DFT results

Calculations on the recoil ejection of SiH from the surface of Si(100)-(2×1), with one NH2 and one H on each dimer, and every NH2 on the same side of the row (kick along the outward normal to the group SiH as a whole, which has 3 Si-Si bonds to the surface and whose Si lies 2.28 Å below the highest atom, 1.18 nm² cell at 0 K) with r2SCAN (remark: Bader's method divides the host's own bonds unreliably) yield a Bader charge on the kicked Si atom before the kick of 0.56 e and an average QTAIM charge of the Si atoms directly bonded to it before the impulse of 0.31 e.